Calculations on tin-site iron (Fe_Sn) in NbSnS2Se2 (P-3m1) (1 in 4) with PBEsol+DMFT yield a largest paramagnetic-state d-shell local moment at long times of 1.684 Bohr magnetons and a largest instantaneous d-shell magnetic moment of 2.140 Bohr magnetons.

Calculations on a neutral tin-site vacancy (V_Sn) in NiSn2 (Fm-3m) (24-atom cell, Ni-rich) with DFT (r2SCAN) (remark: doubtful) yield a formation energy E_f of 0.86 eV.

Calculations on a neutral Y-on-In antisite in B2 YIn (Pm-3m) (32-atom cell) with DFT (r2SCAN) yield an average displacement of first-nearest-neighbor atoms away from the defect site of 0.114 angstrom and a largest atomic shift in the host crystal of 0.206 angstrom.

Calculations on a neutral tin-on-palladium antisite defect (Sn_Pd) (site 5 of 5) in TiPd12Sn3 (P4/mmm) (32-atom cell, from the pure elements) with r2SCAN+D3(BJ)-ATM (remark: doubtful: it includes the strain energy of another functional's geometry) yield a formation energy E_f of 0.98 eV.

With DFT (r2SCAN), we obtain for the (11-20) surface plane of VHfNbC3 (P3m1) (9.4 Å film) an average nearest-neighbour interatomic distance of 2.068 angstrom, a film thickness (nucleus to nucleus) of 7.935 angstrom and a minimum nearest-neighbour distance of 1.898 angstrom.

With HSEsol, we obtain for the (10-10) surface of Ba2MgAu6Si (R-3m) (7.8 Å film) a density of states within about 0.2 eV of the Fermi energy of 0.294 states/eV per atom.

With hybrid DFT (HSE06), we obtain for Ca4H3F5 (P-43m) a strong optical absorption onset E_onset at 10 μm⁻¹ of 6.771 eV, a R at 589 nm of 4.771 %, an optical constant n at 589 nm of 1.559, an extinction coefficient κ (λ = 589 nm) of 0.000, an optical constant n at 193 nm of 1.949 and an extinction coefficient κ (λ = 193 nm) of 0.000.

With HSEsol, we obtain for the (10-10) surface of Eu2PBr (R-3m) (3.6 Å film) a theoretical energy gap of 0.00 eV.

With hybrid DFT (HSE06), we obtain for SrSn2As2 (R-3m) (remark: doubtful: it includes the strain energy of another functional's geometry) a formation energy of -0.59 eV atom⁻¹.

Calculations on Tl3In3Ga2C6 (Pm) with hybrid DFT (HSE06) (remark: doubtful: it includes the strain energy of another functional's geometry) yield a formation energy of 1.18 eV atom⁻¹.

With hybrid DFT (HSE06), we obtain for the (111) surface plane of Rb2ReCl6 (Fm-3m) (17.2 Å film) (remark: not the ground state) an electron affinity χ of 3.55 eV.

Calculations on the (100) surface plane of Cu8Ge (I4/mmm) (15.3 Å film) with hybrid DFT (HSE06) yield a density of states within about 0.2 eV of the Fermi energy of 0.205 states/eV per atom.